DFT results

At the r2SCAN level, Ca2Pt6BP in Pmmn shows a resistivity times mean free path along worst axis of 34.8 ×10⁻¹⁶ Ω m².
According to r2SCAN+rVV10, Ag2HgSeBr2 in Cmc21 has an electron density of states mass of 0.29 m_e, an effective density of conduction states at 300 K of 3.9e+18 per cm³, a distance to the next conduction band of 0.51 eV, a hole mass of 1.7 m_e, a hole density of states mass of 3.8 m_e and an effective density of valence states at 300 K of 1.9e+20 per cm³.
At the r2SCAN level, MnSn2S4 in Cmmm shows a plasma frequency of 3.25 eV, a rms Fermi velocity of 4.37 ×10⁵ m/s, a resistivity times mean free path of 23.4 ×10⁻¹⁶ Ω m², a lowest plasma frequency of 2.39 eV, a highest plasma frequency of 3.99 eV and a resistivity times mean free path along best axis of 19.2 ×10⁻¹⁶ Ω m².
At the r2SCAN level, Mg2IrIn in P4/mmm shows a width of hyperbolic range of 0.00 eV and a mean interband ε2 from 800 to 2500 nm of 39.